DFT results

At the DFT (r2SCAN) level, IrBe (P-6m2) shows a modulus of elasticity in shear of 133 GPa and a Young's modulus of 340 GPa. At the DFT (r2SCAN) level, cubic perovskite SrNbO3 shows a modulus of elasticity in shear of 90 GPa and a Young's modulus of 234 GPa. At the DFT (r2SCAN) level, Rh4CuZn5 (P4/m) shows a modulus of elasticity in shear of 75 GPa and a Young's modulus of 197 GPa. According to DFT (r2SCAN), NdNiAl (P-62m) has a modulus of elasticity in shear of 37 GPa and a Young's modulus of 98 GPa.